First-principles data

We ran PET-MAD-S 1.6 (machine-learned potential) on neutral V<sub>Ti</sub> (6-fold site) in PtTi<sub>10</sub>Sb<sub>5</sub> [I422, no. 97] (supercell size: 32 atoms, reference: pure elements) and found that its defect formation enthalpy ΔH<sub>f</sub> is 1.75 eV. When neutral V<sub>Pd</sub> (site 1 of 4) in Tl<sub>9</sub>Pd<sub>13</sub> [P-3m1, no. 164] (thallium-rich, 44 atoms/cell) is calculated with PBEsol, the defect formation enthalpy ΔH<sub>f</sub> is 0.78 eV. When a neutral Cu vacancy (next to 4 Al and 8 Pt) in RuPt4Cu2Al [P4/mmm] (32-atom cell, from the pure elements) is calculated with PBEsol, the defect formation enthalpy ΔH<sub>f</sub> is 0.93 eV. We ran PBEsol on the (100) face of InPt<sub>2</sub>Sr<sub>2</sub> [C2/c, no. 15] (5.0 Å thick) and found that its workfunction is 2.71 eV. When neutral V<sub>Nb</sub> in NbBa<sub>2</sub>Li<sub>3</sub>N<sub>4</sub> [C2/c, no. 15] (supercell of 60 atoms) is calculated with r2SCAN (remark: doubtful: a label or description may not fit the structure that was computed), the total magnetic moment per cell is 5 μB and the largest local spin magnetic moment μ<sub>spin</sub> is 0.937 μB. When Co<sub>4</sub>AlTa [F-43m, no. 216] is calculated with PBEsol, the E<sub>form</sub> is -0.28 eV per atom. When the (0001) face of In<sub>2</sub>Au<sub>2</sub>Ni<sub>3</sub> [R-3m, no. 166] (6.7 Å thick) is calculated with PBEsol, the γ<sub>surf</sub> is 1.34 J/m2. When neutral V<sub>Ti</sub> (next to 4 Ge, 6 Si and 4 Ta) in Ta<sub>2</sub>Ti<sub>2</sub>Ge<sub>3</sub>Si<sub>5</sub> [C2, no. 5] (supercell size: 24 atoms, reference: pure elements) is calculated with PBEsol, the defect formation enthalpy ΔH<sub>f</sub> is 3.57 eV.